First-principles data

InScSi2O7 (space group C2) by r²SCAN (remark: doubtful: it includes the strain energy of another functional's geometry) -> enthalpy of mixing ΔH_mix from the C2/m end members In2Si2O7 and Sc2Si2O7 2.981 meV per atom
InSc3Si4O14 (space group C2) by HSEsol (remark: doubtful: it includes the strain energy of another functional's geometry) -> enthalpy of mixing ΔH_mix from the C2/m end members In2Si2O7 and Sc2Si2O7 2.576 meV per atom